Simulation summary

Formula, Case, Method, Remark, Mean initial-state Si 2p binding-energy shift (relative to the mean line inside the Si) [eV], Lowest initial-state Si 2p binding-energy shift (relative to the mean line inside the Si) [eV], Highest initial-state Si 2p binding-energy shift (relative to the mean line inside the Si) [eV]
(001)Si/SiO2 structure, model's 11 Si atoms bonded to two O and two Si in the Si in a stack, PBEsol on HSE06 geometries, atoms' shifts narrowly missed their lab check; one small model of the interface; the frozen core made Si's shifts 12% too large in test molecules, 0.97, 0.72, 1.33